First-principles data

Ag₃GaAl₂ [Pmmn], (010) face, 8.7 Å thin film by GGA-PBEsol → near-Fermi-level density of states (DOS, window half-width ≈ 0.2 eV) 0.296 states/eV per atom
Cs₃KAg₄F₁₂ [P422] by SevenNet-l3i5 (machine-learned potential) → aggregate shear-wave velocity VS 1.319 km/s, Debye temperature from elastic wave velocities 167.7 K
MgPd₃O₆ [Cmmm], neutral Mg vacancy (V_{Mg}), 40 atoms per supercell by r²SCAN → average outward relaxation of the first-neighbor shell around the defect 0.109 angstrom, largest displacement of a host atom 0.148 angstrom
InGa7P8 [Amm2], N substituting for P (site 3 of 4), 1 in 16 by HSE06 → computed largest eigenvalue gap in the neighborhood of the Fermi level 1.164 eV, computed E_gap (HOMO-LUMO) 1.164 eV
Nb8Rh [I4/mmm], (110) surface, 13.7 Å film by PBEsol+DMFT → computed energy band gap 0.00 eV
CaMg₅Zn₂ [Immm] by PET-OMat-S (machine-learned potential) (remark: doubtful: it relaxed to a cell whose proportions differ from the given one's by over 8%) → Voigt–Reuss–Hill shear modulus 17.49 GPa, Hill Young's modulus EH 44.81 GPa, Γ-point frequency of the computational cell's topmost phonon branch 254.9 cm^-1, polycrystalline Poisson's ratio ν (Hill average) 0.281, isotropic aggregate VP 4.663 km/s, aggregate shear-wave velocity VS 2.574 km/s
Fe₃W [Pm3̄m] by WC → magnetic moment 0.43 Bohr magnetons per atom
TiGeO₄ [P2/c], substitutional Er impurity at the Ti site (Er_{Ti}), 1 out of 4 by r²SCAN → total spin moment per cell 4 Bohr magnetons, maximum local spin moment 3.163 Bohr magnetons
Ba2ScP2 [C2/c], neutral N interstitial, 30-atom cell, from the pure elements by BLYP (remark: doubtful: it includes the strain energy of another functional's geometry) → defect formation energy -1.18 eV
ZrSb [Cmcm], (010) face, 10.4 Å thin film by HSE06 → electron work function 4.57 eV
PdAu₃In₃Sn₃ [P3m1], neutral In vacancy (V_{In}) (next to 1 Au, 3 Pd and 6 Sn), 30 atoms per supercell by r²SCAN (remark: doubtful) → near-Fermi-level density of states (DOS, window half-width ≈ 0.4 eV) 0.365 states/eV per atom
NaLuSO [Fdd2] by B1WC (remark: doubtful: the cell's symmetry or starting geometry may have kept it from a lower structure) → computed energy band gap 3.68 eV
Fe₃Pt₄Ni [Pmma], substitutional Cu impurity at the Fe site (Cu_{Fe}) (site 2 of 3), 1 out of 12 by r2SCAN+rVV10 (remark: doubtful: it includes the strain energy of another functional's geometry) → energy of substitution 0.17 eV
Cd₃Zn₃S₄Se₂ [P1], neutral Cd vacancy (V_{Cd}) (next to 2 S and 2 Se), 36 atoms per supercell by DSH → computed largest eigenvalue gap in the neighborhood of the Fermi level 1.626 eV, total spin moment per cell 1.999 Bohr magnetons, maximum local spin moment 0.463 Bohr magnetons
Y4RuPt3 [P4/mmm], Hf substituting for Y (14-fold site), 1 in 16 by GGA-PBEsol → near-Fermi-level density of states (DOS, window half-width ≈ 0.4 eV) 0.470 states/eV per atom
NbWO₄ [I4₁md], (110) face, 4.9 Å thin film by GGA-PBEsol → surface formation energy 1.42 J m-2